Computed values

tetragonal Ta4N3 (I4/mmm), Mo(i) diffusion, alloy with an ordered atomic arrangement by RPBE on r2SCAN geometries (remark: not checked against measurements; a lower path may be missing) => migration barrier in all three dimensions 2.37 eV, formation energy of the highest transition state for Mo migration, referenced to bulk Mo 10.26 eV
RuAl (Pm-3m), Zn migration by the vacancy mechanism, on Al's site, paired with a vacancy of Al by PBEsol on r2SCAN geometries (remark: not checked against measurements; a structure wasn't relaxed in its final electronic state; an upper bound; activation energies built on it missed their lab check) => migration barrier in all three dimensions 3.33 eV, highest transition-state energy among the impurity hops, referenced to the ground-state impurity–vacancy complex 3.30 eV